uncovered monoclinic ZrO<sub>2</sub>(-111), reaction HfCl3* → HfCl2* + Cl* (further dissociation; following HfCl4 → HfCl3* + Cl*; the grafted Hf is bonded to two O of the surface), 1.33 nm² cell by ωB97M-V//r2SCAN+rVV10 (remark: not checked against measurements) -> activation energy E<sub>a</sub> 0.76 eV, activation energy of the reverse reaction 0.16 eV
osbornite (titanium mononitride), complex of the titanium vacancy and a gold atom occupying a titanium lattice site, in the lowest form on its migration path by RPBE (remark: not checked against measurements) -> defect relaxation volume 8.6 Å3
one Zn atom on free-standing monolayer 1H-TaS2 with two S vacancies, one in each face and as close as they can be, at the transition state for passing through by rev-vdW-DF2 -> vertical distance from the sheet midplane 0.02 Å, net atomic charge of Zn from Bader analysis -0.20 e, atomic moment of zinc by Hirshfeld analysis 0.00 Bohr magnetons, total magnetization 0 Bohr magnetons, nearest-neighbor Zn–Ta distance 2.51 Å, sheet distortion energy (E<sub>dist</sub>) 1.17 eV
SiCO glass without hydrogen (carbon content 9 at.%, represented by Si<sub>42</sub>C<sub>10</sub>O<sub>64</sub>), one H2O molecule, at one cell's lowest site, centred 2.61 Å from the nearest atom of the undisturbed glass, closest contact H to O 2.09 Å, at rest by r2SCAN+rVV10 (remark: the glass is a bond-switching model; for the intact gas, which may also react with the glass) -> ω<sub>harm</sub> of the guest (7th highest mode, fixed host) 200 cm-1, ω<sub>harm</sub> of the guest (8th highest mode, fixed host) 130 cm-1, ω<sub>harm</sub> of the guest (9th highest mode, fixed host) 100 cm-1
substitutional Sb on the S site in freestanding 2H-WS<sub>2</sub> monolayer by r2SCAN+rVV10 (remark: such values missed their lab check) -> ε(0/+) − E<sub>v</sub> -0.21 eV, donor ionization energy (0/+) 2.18 eV, ε(+1/0) vs. vacuum -6.16 eV, acceptor ionization energy (-/0) 0.75 eV, E<sub>c</sub> − ε(-/0) 1.22 eV, ε(0/-1) vs. vacuum -5.20 eV
gaseous Mg(SiH3)2, name: bis(silyl)magnesium by binary-encounter-Bethe (BEB) theory on Hartree-Fock orbitals with an ωB97M-V threshold (remark: not checked against measurements) -> total ionisation cross section σ<sub>ion</sub> for 70 eV electrons 12.5 Å², total ionisation cross section σ<sub>ion</sub> for 100 eV electrons 11.3 Å², total ionisation cross section σ<sub>ion</sub> for 200 eV electrons 8.04 Å², total ionisation cross section σ<sub>ion</sub> for 500 eV electrons 4.34 Å², total ionisation cross section σ<sub>ion</sub> for 1000 eV electrons 2.54 Å²
PdBi<sub>2</sub>O<sub>4</sub> (I4cm, no. 108), r2SCAN structure by r2SCAN+SOC (remark: it has a gap, or nearly one, in some functional, so may be no metal) -> product of bulk resistivity and electron mean free path for current along a, with constant mean free path 77.5 ×10⁻¹⁶ Ω m², resistivity–mean free path product for transport along c, constant-λ approximation 63.3 ×10⁻¹⁶ Ω m², ρλ (constant λ, from direction-averaged σ) 72.1 ×10⁻¹⁶ Ω m²
aqueous cleavage of the Si-O bond of Si(OH)2F-OSi(OH)3 (a cluster model of SiO2) by water (helped by acetic acid), 3 further explicit waters, etchant at 1 mol/L, associative path by ωB97M-V/SMD//B3LYP-D4 (remark: this method missed its lab check; the change with temperature is unreliable) -> overall free-energy barrier ΔG‡ (80 °C, largest climb from the reactants or any earlier minimum) 67.1 kJ/mol, lg(k/s⁻¹) per bond from Eyring theory at 80 °C and c(etchant) = 1 mol/L 2.9
Al(CH<sub>3</sub>)<sub>2</sub>(ads) → Al(CH<sub>3</sub>)(ads) + CH<sub>3</sub>(ads) on mixed-terminated (Al/Rh) RhAl(110) by r2SCAN+rVV10//rev-vdW-DF2 (remark: the same calculation in rev-vdW-DF2 missed its lab check) -> E<sub>a</sub> from the adsorbed reactant 0.29 eV
amorphous In-Ga-O with In:Ga = 3:1, In atom (bonded to 6 O; 2.74 Å from the defect) at an O vacancy holding two H (charge +2; as one H on metal and a hydroxyl; the missing O was bonded to 1 In and 2 Ga; nearest metals In at 1.8 Å, Ga at 1.8 Å, Ga at 2.7 Å, Ga at 2.9 Å and Ga at 3.5 Å) by HSE06 on r2SCAN geometries (remark: such values missed their lab check, which had only other elements; a learned potential made the glass) -> ¹¹⁵In NQCC (C_Q) -167 MHz
surface reaction cyclo[C(CH)CCHCHCH](ads) → cyclo[C(CH)CCCHCH](ads) + H(ads) on PtSi(011) (Si termination, b < a < c setting) by RPBE//rev-vdW-DF2 -> E<sub>a</sub> from the adsorbed reactant 2.67 eV
clean Ru(0001) surface, intact adsorbed EtI, coverage 0.99 per nm² by r2SCAN on r2SCAN+rVV10 geometries (remark: at best metastable, as a reacted form is lower) -> work function of the adsorbate-covered surface 3.99 eV
ZnSe (zinc(II) selenide) (F-43m, no. 216), slip by 1/2[1-10] on (111), in the glide set by LDA on r2SCAN geometries (remark: not checked against measurements) -> unstable stacking fault energy γ<sub>usf</sub> with relaxation only normal to the slip plane 2663 mJ/m²
Al(N(CH<sub>3</sub>)<sub>2</sub>)(CH<sub>3</sub>)<sub>2</sub>(ad) dissociation to Al(CH<sub>3</sub>)<sub>2</sub>(ad) + N(CH<sub>3</sub>)<sub>2</sub>(ad) over Al<sub>3</sub>Ta(110) (Al termination) by RPBE//rev-vdW-DF2 (remark: this method puts whole depositions too far uphill) -> energy of reaction with all species adsorbed separately 0.19 eV
low-density amorphous structure of InGaZnO<sub>4</sub> at 5.24 grams per cubic centimetre, O atom (bonded to 3 In and 1 Zn; 3.37 Å from the defect) at an O vacancy holding one H (charge -1; as H on metal; the missing O was bonded to 2 In and 1 Zn; nearest metals In at 1.6 Å, In at 1.8 Å, Zn at 2.2 Å, Zn at 2.6 Å and In at 3.4 Å) by r²SCAN (remark: such values missed their lab check; a learned potential made the glass; metals trap two of the electrons, and in HSE06 such forms are almost never as stable as charge +1; the sign means little, as η is near 1) -> ¹⁷O quadrupole coupling constant (C_Q) -3.48 MHz, EFG tensor asymmetry 0.96
rocksalt-structured AlN with substitutional Sc at a cation fraction of 25%, stress-free, one quasi-random Al36Sc12N48 cell by r²SCAN (remark: the same calculation in r2SCAN+rVV10 missed its lab check) -> ΔE relative to wurtzite 213.7 meV per formula unit
monolayer of MoS2, then modified (added O: 0.7 per nm²), recoil ejection of SO from the surface, kick along the outward normal to the group SO as a whole, which has 3 S-Mo bonds to the surface and whose S lies 1.47 Å below the highest atom, 1.40 nm² cell at 0 K, one trajectory after a recoil of 4.398 eV by r2SCAN molecular dynamics -> vertical displacement of SO at 14 fs 0.540 Å, vertical displacement of SO at 34.02 fs 1.03 Å, vertical displacement of SO at 91.02 fs 1.52 Å, vertical displacement of SO at 151.01 fs 2.02 Å
the reaction CCH2CHC* → CCHCHC* + H* on Ir(111) by rev-vdW-DF2 (remark: this method missed its lab check) -> E<sub>a</sub> from the adsorbed reactant 0.80 eV
gas-phase reaction Mg(OEt)2 → Mg(OH)(OEt) + C2H4 by ωB97M(2)//PBE0-D3(BJ) (remark: not checked against measurements) -> molar enthalpy of reaction, Δ_rH_m, at 298 K 52.8 kJ/mol
gaseous B(vinyl)2, name: divinylboron by ωB97M-V without VV10//ωB97X-D3(BJ) -> dipole moment 0.01 D
gaseous SiH3(NEtMe), name: (ethylmethylamino)silane by ωB97X-D3(BJ) -> zero-point energy correction 3.723 eV
the reaction MoO(OH)* → MoO2* + H* on Mo(110) by optB88-vdW//rev-vdW-DF2 (remark: the same calculation in rev-vdW-DF2 missed its lab check) -> E<sub>a</sub> from the adsorbed reactant 0.68 eV
Si(001)-(2×1)-H surface with the in-plane lattice strained +3.0% from its unstrained value, reaction C (second layer) + Si (top layer) → C (top layer) + Si (second layer) (direct exchange between the top two layers; the two bonded atoms swap places directly, with no adatom or vacancy to help), 2.51 nm² cell by HSE06-D3(BJ)//r2SCAN+rVV10 with a ωB97M-V cluster correction (remark: not checked against measurements) -> energy of the products relative to the reactants -0.60 eV
the aqueous cleavage of the Si-Si bond of Si(OH)3-SiH3 (a cluster model of silicon) by HF, 4 further explicit waters, etchant at 1 mol/L, associative path by ωB97M-V/SMD//B3LYP-D4 (remark: this method missed its lab check) -> ΔE<sub>elec</sub> of the product complex vs. separated reactants -172.8 kJ/mol
Hf-doped SrTiO<sub>3</sub> perovskite (1 Hf replacing Ti per 4 f.u.), (111) film clamped to the lattice of SrRuO3, space group P1, pseudocubic axes a ≤ b ≤ c, single domain at 0 K and fixed strain by GGA-PBEsol (remark: the same calculation in r2SCAN+rVV10 missed its lab check; for one orientation of the dopants; seems to include a switch that may be irreversible; the cell is polar, so this may be a frozen ferroelectric's response; r2SCAN+rVV10 missed a lab check of how strain shifts anatase's soft mode; omits the quantum motion that keeps real SrTiO3 non-polar) -> through-thickness polarization induced by a 1 MV/cm field (polarity with the stronger response) 19.11 μC cm⁻², electrostatic energy density stored at 1 MV/cm in the dielectrically softer direction along the film normal 4.13 J/cm³
O⁻ production by DEA to gas-phase SOF<sub>3</sub> with SF<sub>3</sub> as the neutral fragment by r2SCAN-D4//ωB97X-D3(BJ) (remark: not checked against measurements) -> reaction threshold energy from thermochemistry at 0 K 2.73 eV
amorphous In-Zn-O with In:Zn = 2:1, O atom (bonded to 4 In; 3.28 Å from the defect) at an O vacancy holding one H (charge +1; as H on metal; the missing O was bonded to 2 In and 2 Zn; nearest metals In at 2.1 Å, Zn at 2.2 Å, Zn at 2.6 Å, In at 2.6 Å and Zn at 3.3 Å) by LAK on r2SCAN geometries (remark: such values missed their lab check; a learned potential made the glass) -> ¹⁷O quadrupole coupling constant (C_Q) -2.20 MHz
clean W(110) surface, bis(tert-butylimido)bis(dimethylamido)molybdenum adsorbed on a full inhibitor layer of butanal (bound by butanal → C4H7O* + ½ H2; 4.0 per nm²), less one molecule per cell,, 1.48 nm² cell by transition-state theory on r2SCAN+rVV10 (remark: not checked against measurements; with estimated vibrations) -> activation energy of non-dissociative desorption at 250 °C (Arrhenius) 0.98 eV, log10 A (s⁻¹), molecular desorption, 250 °C 19.7, decadic logarithm of the molecular desorption rate constant in s⁻¹ at 150 °C 8.0, decadic logarithm of the molecular desorption rate constant in s⁻¹ at 250 °C 10.2, decadic logarithm of the molecular desorption rate constant in s⁻¹ at 350 °C 11.7
Si3Ge (P-4m2) with As on 3.12% of the Ge sites (3.8×10²⁰ cm⁻³), ordered alloy, periodic array of neutral dopants, at the undoped r2SCAN lattice by r²SCAN (remark: the same calculation in HSE06 missed its lab check) -> change in the electron optical mass on including SOC (rigid bands of the undoped host filled with as many electrons) 0.0 %
am-Ga<sub>2</sub>O<sub>3</sub>, O atom (bonded to 3 Ga; 3.89 Å from the defect) at an O vacancy holding two H (charge +2; as one H on metal and a hydroxyl; the missing O was bonded to 3 Ga; nearest metals Ga at 1.8 Å, Ga at 1.8 Å, Ga at 2.6 Å, Ga at 3.1 Å and Ga at 3.5 Å) by r²SCAN (remark: such values missed their lab check; a learned potential made the glass) -> ¹⁷O quadrupole coupling constant (C_Q) 4.32 MHz, EFG tensor asymmetry 0.47
[Al(C<sub>5</sub>H<sub>8</sub>NO<sub>4</sub>)(OH)(H<sub>2</sub>O)<sub>4</sub>]⁺(aq), octahedral, singlet, ligand bound by 1 carboxyl O, protonated at amine N; ligand, in any protonation state: L-glutamate by B3LYP-D4/C-PCM with no outer waters -> bond length r(O-H) at the H bearing the most positive charge 0.972 Å, zero-point vibrational energy 680.6 kJ/mol, number of atoms coordinated to Al 6
orthorhombic (oIII, Pca2_1) Hf<sub>0.5</sub>Zr<sub>0.5</sub>O<sub>2</sub> with 6.25% of its oxygen sites left vacant without charge compensation, stress-free, one quasi-random Hf16Zr16O60 cell, single domain, axis 1 the long one and 3 along the polarization as counted from fluorite by GGA-PBEsol (remark: not checked against measurements) -> elastic modulus C11 362 GPa, elastic modulus C22 353 GPa, elastic modulus C33 295 GPa, elastic modulus C23 113 GPa, elastic modulus C13 110 GPa, elastic modulus C12 152 GPa